crystal; space group; functional; lattice parameter a [Å]; b-axis length [Å]; lattice parameter c [Å]; density ρ [g/cm3]; mean nearest-neighbour (NN) spacing [Å]; average distance from Ga to its 4 nearest neighbors [Å]
triclinic indium gallium phosphide (In2GaP3); P1; PBEsol; 4.045; 7.033; 10.70; 4.616; 2.435; 2.389